Computed values

Formula; Symmetry; Functional; Photon energy at which the direct absorption coefficient reaches 1 μm⁻¹ [eV]; Computed offset of the absorption onset above the band gap [eV]; Photon energy at which the direct absorption coefficient reaches 10 μm⁻¹ [eV]; 589 nm absorption coefficient due to k-conserving transitions [per μm]; Theoretical maximum power conversion efficiency of a 0.5 μm thick solar cell from direct absorption [%]
InCm₂SbO₇; Imma; r²SCAN shifted to the HSE06 gap; 4.11; 0.82; 5.26; 0.00; 0.3
CuSeO4·H2O; P-1; r²SCAN shifted to the HSE06 gap; 4.39; 0.10; 4.47; 0.00; 0.0